Simulation summary

Crystal & Symmetry & Case & Theory & Remark & Result \\
\hline
yttrium monoantimonide (YSb) & - & (001) surface slab, ~9 Å thick, outermost Y replaced by Sc & DFT-LDA & doubtful & electronic density of states near the Fermi level (within about 0.2 eV) 0.161 states/eV per atom \\
Bi1 Rb3 & P6$_3$/mmc & (0001) face, film thickness 17.4 Å & DFT (PBE) & - & average nearest-neighbor distance 3.825 Å; slab thickness between the outermost nuclei 15.49 Å; minimum nearest-neighbour distance 3.774 Å \\
YAuPb & F-43m & neutral Y-on-Pb antisite, 24-atom cell, from the pure elements & DFT (PBEsol) & - & energy of formation 1.4 eV \\
Cd3 Se4 Zn1 & P$\bar{4}$3m & neutral H$_\text{i}$, 32-atom supercell, elemental reference states & DFT (PBE) & - & energy of formation 1.7 eV \\